intragranular diffusion of C in bulk Rh / PBEsol (remark: the same calculation in r2SCAN missed its lab check) / energy of the substitutional C above the most stable state of C there: 1.56 eV / energy of the interstitial C above the most stable state of C there: 0.00 eV
the aqueous cleavage of the Si-Ge bond of SiH(OH)2-GeH3 (a cluster model of SiGe) by HF, 3 further explicit waters, etchant at 1 mol/L, associative path / LC-ωPBE-D3(BJ)/SMD//B3LYP-D4 (remark: this method missed its lab check; in ωB97M-V/SMD it lies below a neighboring minimum, so is no barrier from that side) / Gibbs energy of the third transition state relative to the separated reactants (H transfer, 25 °C): 46.6 kJ/mol
D022 Al3Nb(112) / 4 atomic planes of hcp Ru(0001) / D022 Al3Nb(112) junction, layers named in order from the bottom, domain matching 3:13:3 in surface cells, strain within 2.7%, close-packed rows offset in azimuth by 19° then 19° relative to the preceding layer, two leads crystallographically aligned / r²SCAN + Landauer transport (remark: this method missed its lab check on sharp joins of pure metals; an idealized interface; sensitive to the cell, as the crystal has few channels) / specific resistance: 10.1 fΩ m² / mean electron reflection probability: 49.5 % / Landauer conductance per area: 0.04908 ×10¹⁵ S/m²
bare Si(001)-(2×1) surface with rebonded SB steps, reaction Si2H6(g) → Si2H5* + H* (dissociative adsorption) at the two atoms of the upper terrace's last dimer (bare Si and bare Si), surface supercell of 4.73 nm² / r²SCAN+rVV10 (remark: the steps were kept buckled, though a level form with spins is lower in some methods) / Si-Si distance at the transition state (a bond that the reaction forms): 2.91 Å / H-Si distance at the transition state (a bond that the reaction forms): 1.62 Å / Si-H distance at the transition state (a bond that the reaction breaks): 1.69 Å / lower bound on the transition state's imaginary frequency: 106 cm-1
noncentrosymmetric orthorhombic Pca2₁ polymorph of HfO<sub>2</sub>, (101) orientation, +2% biaxial strain, uniform P reversal, polar ↔ spacer layer exchange / r2SCAN (remark: not checked against measurements) / spontaneous polarization (half the charge switched along c): 46.5 μC/cm²
dissociation of adsorbed Ni(PF<sub>3</sub>) into adsorbed Ni and adsorbed PF<sub>3</sub> on the mixed Al/Ni-terminated NiAl(110) surface / RPBE//rev-vdW-DF2 (remark: an earlier saddle may be higher; the saddle is mainly another motion than the bond's breaking) / activation barrier from the adsorbed reactant: 1.04 eV
O<sub>2</sub> adsorbed on Si-terminated MnP-type RhSi(011) (axes b < a < c) / r²SCAN+rVV10//rev-vdW-DF2 (remark: the same calculation in rev-vdW-DF2 missed its lab check) / adsorption energy (negative if bound): -2.06 eV / formation energy (against H2O(g) and H2(g)): 2.91 eV
conversion of adsorbed MoF<sub>6</sub> and adsorbed SiCl<sub>3</sub> into adsorbed MoF<sub>5</sub> and adsorbed SiCl<sub>3</sub>F on Si-terminated Mo<sub>3</sub>Si(110) / r²SCAN+rVV10//rev-vdW-DF2 (remark: this method puts whole depositions too far uphill) / reaction energy (each species adsorbed separately): -0.41 eV
single gas-phase pair of neutral Zn and Kr atoms, head-on impact, CM-frame energies, lowest electronic state obtained / scalar-relativistic PBE0 (remark: not checked against measurements) / distance of closest approach (at 1000 eV): 0.596 Å / distance of closest approach (at 3000 eV): 0.4138 Å
bare C54-TiSi2(001), surface Si atom (bonded to 3 Si and 4 Ti, and to Al of the adsorbate; 0.6 Å below the adsorbate-free surface's top heavy atom) beside intact adsorbed AlMe3, coverage 0.64 per nm² / r²SCAN on r²SCAN+rVV10 geometries (remark: the thin slab distorts; the surface is metastable, as it has a lower form; a bond of the surface opens) / Bader charge of Si (ground state): -0.97 e / Bader charge of Si (with the core hole, counting its charge): -1.88 e
(0001) face of beta-Si<sub>3</sub>N<sub>4</sub> bearing 6.0 NH<sub>2</sub> and 6.0 NH species per square nanometre, W atom (in F5W; bonded to 5 F, and to N of the surface) of the adsorbed product of the step N-H* + WF6 → N-WF5* + HF, at a coverage of 0.67/nm² / PBEsol ΔSCF on r²SCAN+rVV10 geometries (remark: its lab check passed, but had no case like this; its calibration, in a metal, may not carry over; the product may have lower forms; less sure, as electrons probably drifted into a level that the hole pulls down; functionals disagree widely; less sure for a transition metal in a compound) / core-level W 4f7/2 binding energy (from the vacuum level of the adsorbate-free surface, calibrated to one measured line): 38.78 eV
aqueous conversion of [Fe(H2O)6]²⁺ (octahedral, quintet) to [Fe(H2O)5]²⁺ (trigonal bipyramidal, quintet), water in the balanced reaction taken as liquid / LC-ωPBE-D3(BJ)/SMD//B3LYP-D4 with no outer waters (remark: not checked against measurements) / standard Gibbs energy change at 25 °C: 14.2 kJ/mol
the gas-phase dissociative ionization e⁻ + AlHMeCl → AlHMe⁺ + Cl + 2 e⁻ / B2GP-PLYP-D3(BJ)//ωB97X-D3(BJ) (remark: not checked against measurements) / thermochemical threshold energy at 0 K: 11.71 eV
Pt (space group Fm-3m), interstitial F diffusion, rate-limiting transition state for 3D diffusion, F adjacent to 4 Pt / r2SCAN (remark: run without spin, though r2SCAN would give the crystal moments; rough, from a coarse k-mesh) / relaxation volume: 17.2 Å³
(114)[1-10] symmetric tilt GB of C11b MoSi<sub>2</sub> with an interstitial B solute, A = 0.81 nm² per solute / PBEsol (remark: not checked against measurements; the fracture surfaces are metastable) / Rice-Wang change in the work of separation per solute atom (negative if embrittling) (solute at its most stable site on either fracture surface): -0.59 eV
gas-phase dissociative ionization e⁻ + CuCl(py) → CuCl⁺ + pyridine + 2 e⁻, py: pyridine / PBE0-D3(BJ)//ωB97X-D3(BJ) (remark: not checked against measurements) / thermochemical threshold energy at 0 K: 11.88 eV
single gas-phase pair of neutral Co and Te atoms, lowest electronic state found, classical scattering, repulsive part of the potential, Te projectile on a stationary Co target, lab-frame energy / scalar-relativistic r²SCAN (remark: not checked against measurements) / nuclear stopping cross section (at 317 eV): 597 eV Å² / nuclear stopping cross section (at 950 eV): 1140 eV Å² / nuclear stopping cross section (at 3165 eV): 2060 eV Å² / nuclear stopping cross section (at 9495 eV): 3290 eV Å²
first saddle point on the reaction path for Si–O bond breaking by water with HF assistance in the water-solvated SiO<sub>2</sub> model cluster SiF<sub>3</sub>-OSiH<sub>3</sub>, 3 further explicit waters, etchant at 1 mol/L, associative path; at this point: Si-O forms / ωB97M-V/SMD//B3LYP-D4 / Si-O Wiberg bond order (bond to the leaving group): 0.78 / intrinsic atomic orbital charge on the central Si: 2.10 e / intrinsic atomic orbital charge on the leaving O: -1.02 e / Si-O Wiberg bond order (forming bond): 0.13
bare RuAl(110), intact adsorbed SiMe3(NMe2), coverage 1.00 per nm² / r²SCAN on r²SCAN+rVV10 geometries / work function with the adsorbate: 3.52 eV
AlH(hfac) adsorbed on Al-terminated θ-CuAl2(001), hfac: hexafluoroacetylacetonate / rev-vdW-DF2 / shortest bond from adsorbate Al to surface Al: 2.66 Å / shortest bond from adsorbate O to surface Al: 1.89 Å / shortest bond from adsorbate C to surface Al: 2.23 Å / Al-H bond length within the adsorbate: 1.58 Å / longest Al-O bond length within the adsorbate: 1.88 Å / longest O-C bond length within the adsorbate: 1.47 Å
non-crystalline In-Zn oxide of metal composition In:Zn = 1:5, O atom (neighbours Zn at 1.89 Å (which has 4 O), Zn at 1.92 Å (4 O), Zn at 1.96 Å (4 O), Zn at 2.04 Å (5 O); 3.36 Å from the defect) at an O vacancy (charge +2; the missing O was bonded to 4 Zn; nearest metals Zn at 1.7 Å, Zn at 2.1 Å, Zn at 2.9 Å, Zn at 2.9 Å and Zn at 3.0 Å) / HSE06 ΔSCF on r²SCAN geometries (remark: not checked against measurements; a learned potential made the glass; without the cell's charged background, about 0.2 eV higher per unit of positive charge) / core-level O 1s binding-energy shift (relative to its element's mean in the defect-free film): -0.46 eV
gas-phase dissociation HfCp2Cl → HfCpCl + Cp / ωB97M-V//ωB97X-D3(BJ) (remark: not checked against measurements; a ground state's spin is unsure; spin-contaminated) / bond dissociation energy at 0 K: 4.52 eV
Ti5Si3 (space group P63/mcm), Si vacancy / RPBE (remark: the same calculation in r2SCAN missed its lab check on diffusion in compounds) / migration barrier (along c): 2.10 eV / activation energy of diffusion, formation plus migration (along c, stoichiometric crystal at 300 °C): 4.08 eV
single gas-phase pair of neutral Sc and Fe atoms, lowest-energy state found, μ > 0 for Fe(δ+) polarity / scalar-relativistic r²SCAN / dipole moment (1.8 Å apart): -2.27 D